Calculated properties

At the r2SCAN level, Sc2AgAu3 in P4mm shows a density of states at the Fermi energy including spin-orbit interaction of 0.32 per eV per atom.